DFT results

HSE06 gives Ag2SnTeSe2 in Cmc21 a calculated least direct gap of 0.75 eV.
r²SCAN gives LiAgAl6(111) in Fm-3m, no. 225 a surface energy of 0.75 J/m².
r²SCAN gives Ni4ZnGa3 in Cmmm, no. 65 (slab: large) an adsorption energy of H by r2SCAN of -0.48 eV, an adsorption energy of Cl by r2SCAN of -1.06 eV and an adsorption energy of H less that of Cl by r2SCAN of 0.58 eV.
r²SCAN gives NaSrPaZrO6 in Pc a net magnetic moment of 0.00 μB per atom.